Simulation summary

| Formula | Space group | Case | Theory | Half the trace of the surface stress tensor (tensile positive) [N/m] |
|---|---|---|---|---|
| tetragonal SrPtIn6 | #123 | (102) surface, terminated by In over In and In | r²SCAN | 1.1 |